Formula  Case  Theory  Remark  Static permittivity perpendicular to c (at fixed strain)  Static permittivity along c (at fixed strain)
wurtzite AlN co-doped with Ca (8.33% of cation sites) and Ti (8.33% of cation sites)  (0001) film, +1% biaxial strain, one Al₄₀Ca₄Ti₄N₄₈ SQS  DFT (PBEsol)  not checked against measurements  9.78  12.50
wurtzite AlN co-doped with Mg (8.33% of cation sites) and Hf (8.33% of cation sites)  (0001) film, +3% biaxial strain, one Al₄₀Mg₄Hf₄N₄₈ SQS  DFT (r2SCAN)  not checked against measurements  8.91  11.99
zirconium-doped wurtzite AlN (6.25% of the cation sites) with 2.08% compensating cation vacancies  (0001) film, +2% biaxial strain, one Al₄₄Zr₃N₄₈ SQS  DFT (PBEsol)  not checked against measurements  9.22  13.15
silicon-doped wurtzite AlN (6.25% of the cation sites) with 2.08% compensating cation vacancies  (0001) film, -3% biaxial strain, one Al₄₄Si₃N₄₈ SQS  DFT (PBEsol)  not checked against measurements  8.07  9.44
wz-GaN with Sc on 16.7% of all cation sites, ordered into alternate cation layers along c  σ = 0, Ga₄₀Sc₈N₄₈ supercell  hybrid DFT (HSE06)  not checked against measurements  9.89  11.13
AlN (wurtzite), Gd content 8.33% of cation sites  (0001) film, +1% biaxial strain, one Al₄₄Gd₄N₄₈ SQS  DFT (PBEsol)  not checked against measurements  9.26  11.30
wurtzite GaN co-doped with Li (4.17% of cation sites) and Hf (8.33% of cation sites)  zero external stress, random alloy modelled by one Ga₄₂Hf₄Li₂N₄₈ SQS  DFT-LDA  not checked against measurements  10.20  11.63
wurtzite GaN with Zn on 4.17% of the cation sites and Sn on 4.17% of the cation sites  stress-free, one quasi-random Ga44Zn2Sn2N48 cell  DFT (PBEsol)  not checked against measurements  10.44  11.59
AlN (wurtzite), Sc content 25% of cation sites  (0001) film, -1% biaxial strain, one Al₃₆Sc₁₂N₄₈ SQS  r2SCAN+rVV10  not checked against measurements  8.92  11.41
wurtzite AlN co-doped with Ca (8.33% of cation sites) and Sn (8.33% of cation sites)  zero external stress, random alloy modelled by one Al₄₀Ca₄Sn₄N₄₈ SQS  r2SCAN+rVV10  -  8.58  10.32
AlN (wurtzite), Gd content 33.3% of cation sites  (0001) film, +1% biaxial strain, one Al₃₂Gd₁₆N₄₈ SQS  DFT (r2SCAN)  not checked against measurements  11.01  14.48
wurtzite Al0.67Sc0.33N with Ca on 2.08% of the cation sites and O on 2.08% of the anion sites  stress-free, one quasi-random Al31Sc16CaN47O cell  DFT-LDA  -  9.86  14.27
wurtzite AlN with In on 8.33% of the cation sites  (0001) film at -3% biaxial strain, one quasi-random Al44In4N48 cell  DFT-LDA  not checked against measurements  7.97  9.29
wurtzite GaN with Fe on 8.33% of the cation sites  stress-free, one quasi-random Ga44Fe4N48 cell  DFT (r2SCAN)  not checked against measurements  10.09  11.20
GaN (wurtzite), Sc content 25% of cation sites  (0001) film, -1% biaxial strain, one Ga₃₆Sc₁₂N₄₈ SQS  DFT (PBEsol)  not checked against measurements  10.78  12.71
wurtzite AlN with O on 6.25% of the anion sites and compensating vacancies on 2.08% of the cation sites  (0001) film at +1% biaxial strain, Al47N45O3 cell  r2SCAN+rVV10  not checked against measurements  7.71  9.45
wurtzite AlN co-doped with Li (4.17% of cation sites) and P (4.17% of cation sites)  zero external stress, random alloy modelled by one Al₄₄Li₂P₂N₄₈ SQS  r2SCAN+rVV10  -  8.04  9.57
wurtzite GaN co-doped with Zn (16.7% of cation sites) and Zr (16.7% of cation sites)  zero external stress, random alloy modelled by one Ga₃₂Zn₈Zr₈N₄₈ SQS  r2SCAN+rVV10  not checked against measurements  11.31  14.94
GaN (wurtzite), In content 8.33% of cation sites  (0001) film, +1% biaxial strain, one Ga₄₄In₄N₄₈ SQS  DFT-LDA  not checked against measurements  10.33  11.20
wurtzite GaN co-doped with Zn (6.25% of cation sites) and W (2.08% of cation sites)  zero external stress, random alloy modelled by one Ga₄₄Zn₃WN₄₈ SQS  hybrid DFT (HSE06)  not checked against measurements  9.78  11.29
wurtzite AlN doped with Be on 18.8% of cation sites and charge-compensated by vacancies on 6.25% of the N sites  zero external stress, random alloy modelled by one Al₃₉Be₉N₄₅ SQS  DFT (r2SCAN)  -  7.73  9.10
wurtzite AlN with Nd on 8.33% of the cation sites  stress-free, one quasi-random Al44Nd4N48 cell  r2SCAN+rVV10  -  8.92  10.64
wurtzite ZnO co-doped with Na (8.33% of cation sites) and Ga (8.33% of cation sites)  zero external stress, random alloy modelled by one Zn₄₀Na₄Ga₄O₄₈ SQS  DFT (PBEsol)  not checked against measurements; the gap is narrow, which makes responses unsure  10.03  10.95
wurtzite ZnO with Se on 8.33% of the anion sites  stress-free, Zn48O44Se4 cell  DFT (r2SCAN)  not checked against measurements  9.42  10.63